DFT results

Calculations on the recoil ejection of HfBr from the surface of reconstructed bare monoclinic HfO2(001) with 2.8 nm⁻² of O sites then each taken by 2 Br (outward normal recoil direction for the entire HfBr unit, held by 3 Hf-O and 1 Hf-Br bonds to the surface, Hf 2.47 Å below the uppermost atom, 1.06 nm² slab at 0 K) with r²SCAN (remark: not checked against measurements) yield a frozen-atom removal energy (to take neutral HfBr far away with every atom frozen) of 17.76 eV.